Q: What does r2SCAN meta-GGA give for YMgIr (10-10) [P-62m, hexagonal]?
A: The work function is 3.05 eV.

Q: What does r²SCAN+rVV10 give for hexagonal CdS(11-20) deposited on rhombohedral Ba3W2O9(01-12)?
A: The work of interfacial separation is 0.376 J/m², the shortest distance across the interface is 2.31 angstrom and the interface dipole Δ is 0.734 eV.